wurtzite zinc oxide in P63mc, no. 186, Al_Zn defect, C3v-symmetric defect, net charge +1 by HSE06 at r2SCAN's lattice => mean Al–O distance (defect Al to 4 O neighbours) 1.789 Å
hexagonal La2O3 in P-3m1, Al on La's site next to Ge on La's site, charge -3, at a 4-fold site of O, C1 symmetry by RPBE at r2SCAN's lattice => mean Al–O distance (defect Al to 4 O neighbours) 1.800 Å